| Crystal | Space group | System | Method | Conduction band minimum below the vacuum level [eV] |
|---|---|---|---|---|
| (101) SrAgVO4 surface | P21/m | top layer O, then 3 O, from the bulk band edges | HSE06 | 3.0 |
| (110) BaSrHfSnO6 surface | F-43m | top layer half a plane of O, then BaSrHfSnO2, from the bulk band edges | HSE06 | 1.5 |
| (0001) Mg2Ga2S5 surface | P-3m1 | top layer S, then Ga, from the bulk band edges | r2SCAN+rVV10 | 4.0 |
| (100) ZnFeF4 surface | Cmmm | top layer F, then ZnFeF2, from the bulk band edges | HSE06 | 3.9 |